First-principles data

LaScO3 (P3m1)
functional: DFT-PBEsol
hole effective mass mh* harmonically averaged over directions: 2.002 mₑ

Mg6CdZnO8 (Cmmm)
functional: DFT (LDA)
remark: doubtful
hole effective mass mh* harmonically averaged over directions: 0.688 mₑ

BAlN2 (P-4m2), -1.5% biaxial strain in the (001) plane
functional: DFT-PBEsol
remark: doubtful
hole effective mass mh* harmonically averaged over directions: 0.719 mₑ

tetragonal HfTiSn2O8 (I-42m)
functional: DFT-PBE
hole effective mass mh* harmonically averaged over directions: 3.530 mₑ

SnCdSe2, sheet, +1.5% uniaxial strain along a shortest lattice vector
functional: DFT (r2SCAN)
hole effective mass mh* harmonically averaged over directions: 0.681 mₑ
energy difference ΔE with respect to the unstrained lattice: 0.930 meV per atom
uniaxial stress (tension positive): 0.411 N/m

orthorhombic TaNbO5 (Pmc21), -0.75% uniaxial strain along [010]
functional: DFT-PBE
remark: doubtful
hole effective mass mh* harmonically averaged over directions: 5.046 mₑ

Ru4GeSi3 (R3)
functional: revTPSS
remark: doubtful: the gap is so narrow that the bands may be inverted
hole effective mass mh* harmonically averaged over directions: 1.932 mₑ

HfO2 (P42/nmc), +4.5% biaxial strain in the (001) plane, other dimensions held
functional: DFT-PBEsol
remark: doubtful
hole effective mass mh* harmonically averaged over directions: 1.317 mₑ
energy difference ΔE with respect to the unstrained lattice: 78.30 meV per atom

tetragonal Al3PAs2 (I-4m2)
functional: mBJ
hole effective mass mh* harmonically averaged over directions: 0.338 mₑ

orthorhombic ZnSnPAs (I212121)
functional: DFT-PBEsol
remark: doubtful: the gap is so narrow that the bands may be inverted
hole effective mass mh* harmonically averaged over directions: 0.046 mₑ

MoSeS (C2/m), -2% biaxial strain in the (100) plane
functional: r²SCAN+D3(BJ)
hole effective mass mh* harmonically averaged over directions: 0.964 mₑ
energy difference ΔE with respect to the unstrained lattice: 13.17 meV per atom
mean in-plane stress σ∥ (positive = tensile): -5.476 GPa

monoclinic AuInCl4 (C2/m)
functional: PBE+D3(BJ)
remark: doubtful
hole effective mass mh* harmonically averaged over directions: 3.512 mₑ

SnGe3Si2N8 (Pm), +1.6% uniaxial strain along [100]
functional: DFT-PBEsol
remark: doubtful
hole effective mass mh* harmonically averaged over directions: 1.682 mₑ

SbSeS (C2/m)
functional: PBE+D3(BJ)
hole effective mass mh* harmonically averaged over directions: 0.351 mₑ

rhombohedral Sc3GaO6 (R3)
functional: revTPSS
remark: doubtful
hole effective mass mh* harmonically averaged over directions: 1.218 mₑ

orthorhombic HfGeSi2O8 (Immm)
functional: DFT-PBEsol
hole effective mass mh* harmonically averaged over directions: 1.510 mₑ

monoclinic HfZr2TiO8 (Pm)
functional: DFT (LDA)
hole effective mass mh* harmonically averaged over directions: 2.401 mₑ

thortveitite-type In2Si2O7
functional: rev-vdW-DF2
remark: doubtful
hole effective mass mh* harmonically averaged over directions: 2.110 mₑ

cubic ZnCd3S4 (P-43m)
functional: PBE+D3
hole effective mass mh* harmonically averaged over directions: 0.328 mₑ

monoclinic Y4Sc3InN8 (P2/m)
functional: DFT-PBE
hole effective mass mh* harmonically averaged over directions: 0.438 mₑ

Ga6P5As (P-4m2)
functional: revPBE
hole effective mass mh* harmonically averaged over directions: 0.206 mₑ

orthorhombic Pb2ScNbO6 (Amm2)
functional: DFT-PBEsol
hole effective mass mh* harmonically averaged over directions: 0.573 mₑ
arithmetic mean of the Voigt and Reuss shear moduli: 48.77 GPa
E_Hill: 127.2 GPa

tetragonal MgZnSe2 (P-4m2), +1% biaxial strain in the (100) plane, other dimensions held
functional: DFT-PBE
hole effective mass mh* harmonically averaged over directions: 0.350 mₑ
energy difference ΔE with respect to the unstrained lattice: 1.700 meV per atom
mean in-plane stress σ∥ (positive = tensile): 1.145 GPa

monoclinic Ca2CdZnO4 (Cm)
functional: DFT-PBE
hole effective mass mh* harmonically averaged over directions: 1.020 mₑ